{"compound": "NbS₂Cl₂", "space_group": "C2/m", "system": "neutral chlorine vacancy defect (Vac_Cl), 30-atom cell", "method": "PBE+D3(BJ)", "mean outward displacement of first-shell atoms from the defect site [Å]": 0.125, "displacement d_max of the most displaced host atom [Å]": 0.177}
{"compound": "Al₇As₄Sb₃", "space_group": "R3m", "system": "neutral aluminum vacancy defect (Vac_Al) (site 2 of 7), 42-atom cell", "method": "DFT-PBEsol", "mean outward displacement of first-shell atoms from the defect site [Å]": -0.380, "displacement d_max of the most displaced host atom [Å]": 0.430}
{"compound": "ScGa2AlO6", "space_group": "R3", "system": "neutral Al-on-Sc antisite, 40-atom cell", "method": "DFT-PBEsol", "mean outward displacement of first-shell atoms from the defect site [Å]": -0.119, "displacement d_max of the most displaced host atom [Å]": 0.164}
{"compound": "cubic Laves phase Ni₂Zr", "system": "neutral nickel vacancy defect (Vac_Ni), 24-atom cell", "method": "DFT-PBEsol", "mean outward displacement of first-shell atoms from the defect site [Å]": -0.033, "displacement d_max of the most displaced host atom [Å]": 0.035}
{"compound": "infinite-layer CuCaO₂", "system": "neutral copper vacancy defect (Vac_Cu), 32-atom cell", "method": "DFT-PBEsol", "mean outward displacement of first-shell atoms from the defect site [Å]": 0.107, "displacement d_max of the most displaced host atom [Å]": 0.128}
{"compound": "NbTaLi₂O₆", "space_group": "R3", "system": "neutral niobium-on-lithium antisite (Nb_Li) (site 2 of 2), 40-atom cell", "method": "DFT-PBEsol", "mean outward displacement of first-shell atoms from the defect site [Å]": -0.008, "displacement d_max of the most displaced host atom [Å]": 0.217}
{"compound": "Sn₄Pb₂Se₃Te₃", "space_group": "P2/m", "system": "neutral tellurium-on-lead antisite (Te_Pb) (next to 2 Se and 4 Te), 24-atom cell", "method": "DFT-PBEsol", "mean outward displacement of first-shell atoms from the defect site [Å]": 0.008, "displacement d_max of the most displaced host atom [Å]": 0.255}
{"compound": "Ge₂SSe", "space_group": "Pmn2₁", "system": "neutral selenium-on-sulfur antisite (Se_S), under +2.4% of biaxial strain in the (010) plane (on the ordered crystal's own axes), 32-atom cell", "method": "rev-vdW-DF2", "mean outward displacement of first-shell atoms from the defect site [Å]": 0.092, "displacement d_max of the most displaced host atom [Å]": 0.103}
{"compound": "GeSiCSn", "space_group": "P3m1", "system": "neutral germanium-on-tin antisite (Ge_Sn), 36-atom cell", "method": "DFT-PBEsol", "mean outward displacement of first-shell atoms from the defect site [Å]": -0.137, "displacement d_max of the most displaced host atom [Å]": 0.137}
{"compound": "Cd2SeS", "space_group": "P-4m2", "system": "neutral S-on-Se antisite, 32-atom cell", "method": "DFT-PBEsol", "mean outward displacement of first-shell atoms from the defect site [Å]": -0.086, "displacement d_max of the most displaced host atom [Å]": 0.086}
{"compound": "CdZnTe2", "space_group": "P3m1", "system": "neutral Cd vacancy, 36-atom cell", "method": "DFT-PBE", "mean outward displacement of first-shell atoms from the defect site [Å]": -0.279, "displacement d_max of the most displaced host atom [Å]": 0.319}
{"compound": "Nb₃CN₂", "space_group": "Amm2", "system": "neutral nitrogen-on-carbon antisite (N_C), 30-atom cell", "method": "DFT-r2SCAN", "mean outward displacement of first-shell atoms from the defect site [Å]": 0.002, "displacement d_max of the most displaced host atom [Å]": 0.011}